Q: What does SOGGA give for Co5Pd2Ni5 (space group C2/m, no. 12) (remark: doubtful: it includes the strain energy of another functional's geometry)?
A: The formation energy is 0.0 eV per atom.

Q: What does SCAN give for ZrSiC2 (space group P63mc, no. 186)?
A: The formation energy is -0.1 eV per atom.

Q: What does r2SCAN meta-GGA give for NaAg3TiTe4 (space group P-43m, no. 215)?
A: The formation energy is -0.5 eV per atom.

Q: What does r2SCAN meta-GGA give for Ru4CuAl3 (space group P4/mmm, no. 123)?
A: The formation energy is -0.4 eV per atom.

Task: estimate the DFT-LDA result for MoCo2NiSi5 (space group Cm) (remark: doubtful: it includes the strain energy of another functional's geometry).
Answer: formation energy -0.5 eV per atom

Task: estimate the PET-OMat-S (machine-learned potential) result for NbZn4 (space group R-3m, no. 166).
Answer: formation energy 0.1 eV per atom

Task: estimate the HSE06 hybrid DFT result for CdPdPtGe2 (space group I-4m2).
Answer: formation energy -0.3 eV per atom

Q: What does HSE06 hybrid DFT give for Pb2LaTaO6 (space group R-3, no. 148)?
A: The formation energy is -2.4 eV per atom.

Q: What does DFT (PBEsol) give for Na2H2Te (space group C2/c, no. 15)?
A: The formation energy is -0.5 eV per atom.

Q: What does WC give for Zr5Se8 (space group R-3m, no. 166) (remark: doubtful: it includes the strain energy of another functional's geometry)?
A: The formation energy is -1.5 eV per atom.

Q: What does DFT (PBEsol) give for BaSrGa2F10 (space group Imm2, no. 44)?
A: The formation energy is -3.1 eV per atom.

Task: estimate the DFT (PBEsol) result for Ti3FeO6 (space group Cmc21, no. 36).
Answer: formation energy -2.6 eV per atom

Task: estimate the DFT (PBEsol) result for MgHg2Zn3Te6 (space group P3m1, no. 156).
Answer: formation energy -0.4 eV per atom

Task: estimate the RPA@r2SCAN result for ZnP2 (space group R3m, no. 160).
Answer: formation energy 0.2 eV per atom
Measurements on ZnP2 (phase not stated) find a formation enthalpy of -24.3 kcal/mol (298 K).

Q: What does LAK give for Mg2Cu3SbO6 (space group R-3c, no. 167) (remark: doubtful: it includes the strain energy of another functional's geometry)?
A: The formation energy is -1.9 eV per atom.

Q: What does DFT-LDA give for Ge2H7NS (space group Cc, no. 9) (remark: doubtful: it includes the strain energy of another functional's geometry)?
A: The formation energy is -0.2 eV per atom.

Task: estimate the rSCAN result for BaCa3O4 (space group Pm-3m).
Answer: formation energy -2.9 eV per atom

Task: estimate the GAM result for VSiP (space group P4/nmm, no. 129).
Answer: formation energy -0.6 eV per atom

Task: estimate the MACE-MPA-0 (machine-learned potential) result for NbWRuCo5 (space group Pmm2, no. 25).
Answer: formation energy -0.1 eV per atom

Task: estimate the PET-OMAD-S (machine-learned potential) result for Ru2P2SeS (space group P-1, no. 2) (P-1 order with 36% unlike pairs).
Answer: formation energy -0.6 eV per atom

Q: What does DFT (PBEsol) give for Pt3Cu2Zn3 (space group Immm, no. 71)?
A: The formation energy is -0.4 eV per atom.

Q: What does LAK give for MgHg5Se6 (space group R32, no. 155)?
A: The formation energy is -0.2 eV per atom.

Task: estimate the rVV10 result for CH7P7S4 (space group Pc, no. 7).
Answer: formation energy 0.0 eV per atom

Q: What does DFT (PBEsol) give for Sc5Hf3As8 (space group R-3m, no. 166)?
A: The formation energy is -1.3 eV per atom.